Calculated properties

gaseous CF3Br, name: bromotrifluoromethane by CCSD(T)//ωB97X-D3(BJ) (remark: not checked against measurements) → EA_ad 0.77 eV, first VDE of the corresponding monoanion 2.96 eV
gaseous SbCl(OEt), name: chloro(ethoxo)antimony by ωB97M-V//ωB97X-D3(BJ) (remark: not checked against measurements) → EA_ad 1.54 eV
gaseous Mo(cod)(CO), name: carbonyl(1,5-cyclooctadiene)molybdenum by B2GP-PLYP-D3(BJ)//ωB97X-D3(BJ) (remark: not checked against measurements; spin-contaminated) → EA_ad 0.73 eV, first VDE of the corresponding monoanion 1.29 eV
gaseous Al(C5Me5)Me2, name: dimethyl(pentamethylcyclopentadienyl)aluminium by B2GP-PLYP-D3(BJ)//ωB97X-D3(BJ) (remark: not checked against measurements; the ion is at best metastable) → adiabatic EA with rearrangement of the anion -0.16 eV, vertical detachment energy of the rearranged anion 0.91 eV
gaseous WI, name: tungsten monoiodide by B2GP-PLYP-D3(BJ)//ωB97X-D3(BJ) (remark: not checked against measurements; includes a large, rough spin-orbit shift; a ground state's spin is unsure) → EA_ad 1.63 eV
gaseous MoI5, name: molybdenum pentaiodide by ωB97M-V//ωB97X-D3(BJ) (remark: not checked against measurements; unsure, as CCSD(T) disagrees) → EA_ad 4.44 eV
gaseous RhBr4, name: rhodium tetrabromide by B2GP-PLYP-D3(BJ)//ωB97X-D3(BJ) (remark: not checked against measurements; a ground state's spin is unsure) → EA_ad 4.11 eV, first VDE of the corresponding monoanion 4.59 eV
gaseous MoO2(acac), name: (acetylacetonato)dioxomolybdenum by r2SCAN-D4//ωB97X-D3(BJ) (remark: not checked against measurements; a ground state's spin is unsure) → EA_ad 1.52 eV, first VDE of the corresponding monoanion 1.73 eV
gaseous SiMe3, name: trimethylsilyl radical by B2GP-PLYP-D3(BJ)//ωB97X-D3(BJ) → EA_ad 0.77 eV
gaseous SiMe2(CF3), name: dimethyl(trifluoromethyl)silicon by PBE0-D3(BJ)//ωB97X-D3(BJ) (remark: this method's mean absolute error is over its lab check's limit) → EA_ad 1.56 eV
gaseous OsMe, name: methylosmium by PBE0-D3(BJ)//ωB97X-D3(BJ) (remark: not checked against measurements; a ground state's spin is unsure) → EA_ad 1.03 eV, first VDE of the corresponding monoanion 1.07 eV
gaseous GaO, name: gallium monoxide by PBE0-D3(BJ)//ωB97X-D3(BJ) (remark: this method's mean absolute error is over its lab check's limit) → EA_ad 2.39 eV
gaseous AlMe(acac), name: (acetylacetonato)(methyl)aluminium by PBE0-D3(BJ)//ωB97X-D3(BJ) (remark: not checked against measurements; a ground state's spin is unsure) → EA_ad 0.83 eV, first VDE of the corresponding monoanion 1.15 eV
gaseous Ni, name: nickel atom by ωB97M-V//ωB97X-D3(BJ) (remark: not checked against measurements) → EA_ad 1.06 eV
gaseous TeO3, name: tellurium trioxide by CCSD(T)//ωB97X-D3(BJ) → EA_ad 3.68 eV
gaseous Ni(CO)2(PH3), name: dicarbonyl(phosphine)nickel by PBE0-D3(BJ)//ωB97X-D3(BJ) (remark: not checked against measurements) → EA_ad 0.67 eV, first VDE of the corresponding monoanion 0.75 eV